Calculated properties

GGA-PBEsol run on Zn3Mg2SSe4 (#160), neutral point defect V_Se (next to 4 Mg), 40-site supercell finished: calculated maximum gap around the Fermi energy = 1.224 eV, calculated energy of the lowest unoccupied state relative to the highest occupied state = 1.224 eV